Simulation summary

optB88-vdW run on V₂Pd in No. 69 finished: formation energy per atom = -0.16 eV per atom